First-principles data

compound	space group	theory	remark	result
Mn8GaGe3	Amm2	SevenNet-l3i5 (machine-learned potential)	doubtful: it relaxed to a cell whose proportions differ from the given one's by over 8%	ΔHf -0.1 eV/atom
Ti3SiO	Cmcm	SevenNet-l3i5 (machine-learned potential)	-	VRH shear modulus G 67.66 GPa; Young's modulus E in the Hill approximation 178.9 GPa; ν (Hill average) 0.322; vL (polycrystal) 7.354 km s⁻¹; transverse sound velocity vt of the polycrystalline aggregate 3.765 km s⁻¹; elastic Debye temperature θD 533.2 K